In2O3 (Ia-3) with Ti on 6.25% of the In sites (1.9×10²¹ cm⁻³), periodic array of neutral dopants, site beside 6 O, at the undoped r2SCAN lattice, site symmetry 2
functional: DFT-r2SCAN
remark: not checked against measurements; another form is close in energy, and other methods may prefer it
linear lattice strain per unit dopant concentration: -0.83 Å^3
theoretical bandgap variation arising from impurity-induced lattice strain alone: 0.027 eV